ordered Mg0.5Hg0.5O [R-3m, rhombohedral], -1% uniaxial strain along [1-100] by DFT-LDA -> calculated VBM–CBM gap 1.80 eV
Nb3SeS5 [R3, rhombohedral] by r²SCAN+D3(BJ) -> average DOS within approximately ±0.2 eV of the Fermi level 0.603 states/eV per atom
TlYGeBr6 [P312, trigonal] by DFT-LDA -> atomic volume 32.1 Å³/atom
tetragonal PtS by HSE06 hybrid DFT -> minimum optical phonon frequency ω_min at the Γ point (imaginary modes negative) 112.8 cm⁻¹
ordered MoS0.25Te1.75 [P3m1, trigonal] by r²SCAN+rVV10 (remark: without LO-TO splitting) -> ω_max(Γ) 372 cm⁻¹
SnNi [P63/mmc, hexagonal] by PET-OMat-S (machine-learned potential) (remark: without LO-TO splitting) -> ω_max(Γ) 251 cm⁻¹
InCdAsTe [R3m, rhombohedral] by PET-OMat-S (machine-learned potential) (remark: without LO-TO splitting) -> ω_max(Γ) 188 cm⁻¹
NiAs-type SnPt [P63/mmc, hexagonal], +1.5% biaxial strain in the (0001) plane by r2SCAN meta-GGA -> perpendicular strain ε⊥ along the (0001) normal -0.803 %